Calculated properties

IrCuIn4 (space group #140) by r²SCAN => avg. Bader vol. (Ir) 22.2 Å³, avg. Bader vol. (Cu) 14.8 Å³, avg. Bader vol. (In) 20.8 Å³